When trigonal ordered Mg0.75Zn0.25O in P3m1, #156 (+3% equibiaxial strain in (11-20)) is calculated with LDA (VWN), the theoretical VBM–CBM gap is 1.95 eV.

When trigonal V3RuCN3 in P3m1, #156 is calculated with r²SCAN+rVV10, the density of states within about 0.2 eV of the Fermi energy is 0.572 states/eV per atom.